Simulation summary

1. SrLa2Ag6 (P6/mmm): DFT (r2SCAN) computed energy band gap 0.00 eV
2. CaMn2As2 (I4/mmm): DFT (r2SCAN) computed energy band gap 0.30 eV
3. YMgGaS₄ (Imma, #74): hybrid DFT (HSE06) computed energy band gap 1.39 eV
4. Sr2CmNbO6 (P21/c): hybrid DFT (HSE06) computed energy band gap 4.05 eV
5. Ba₈AuAs₅ (I4̄, #82): hybrid DFT (HSE06) computed energy band gap 1.39 eV
6. Na₂Ni(NH₃)₂(NH₂)₄ (I4/m, #87): r2SCAN+rVV10 computed energy band gap 1.94 eV
7. RbNaCeF₆ (P3̄1c, #163): hybrid DFT (HSE06) computed energy band gap 5.52 eV
8. SrAmTiO₄ (I4mm, #107): hybrid DFT (HSE06) computed energy band gap 0.75 eV